Within DFT-PBEsol, intermetallic PdCuAuZn [Pmmm, No. 47] is found to have a net spin moment of 0.00 μB/atom.
Within rev-vdW-DF2, AuTe₂Br [Cmcm, No. 63] is found to have a volume per atom of 28.6 Å3/atom.